[BEEF-vdW] MgCd2SSe2 (space group P3m1): enthalpy of formation = -0.77 eV atom⁻¹
[r²SCAN] Pb4ZnSe3Te2 (space group R-3m): enthalpy of formation = -0.52 eV atom⁻¹
[GGA-PBEsol] La2Sc4Sb2S (space group Cm): enthalpy of formation = -0.92 eV atom⁻¹
[r²SCAN] lead dioxide (space group I4_1/amd): enthalpy of formation = -0.92 eV atom⁻¹; vs expt.: PbO2 (plattnerite, P42/mnm): formation enthalpy = -277.4 kJ/mol, or -0.9584 eV/atom (298.15 K)